First-principles data

[DFT (r2SCAN)] CuLi2P (P63/mmc), face: (1 1 0): surface energy of the most stable (110) termination = 0.89 J/m²
[DFT (r2SCAN)] Y3MgAl2 (P-3m1), face: (1 1 0): surface energy of the most stable (110) termination = 1.15 J/m²